Crystal  Symmetry  Functional  Basal-plane resistivity scaling figure of merit (ρ0λ) [10⁻¹⁶ Ω m²]  ρλ along the c-axis [10⁻¹⁶ Ω m²]
HfTaN  #156  TM  27.92  20.36